Simulation summary

r2SCAN+rVV10 predicts that Ta(110) on BAs(110) (zinc blende structure) (remark: this method failed its lab check) has a work of separation of 3.85 J/m², a metal–substrate work of adhesion W$_a$ (not exceeding 2σ_metal) of 3.85 J/m² and a contact angle (CA) of 70 degrees. r²SCAN predicts that the PdCoO$_2$/GaN(000$\bar{1}$) contact has a γ$_{int}$ of -1.65 J/m².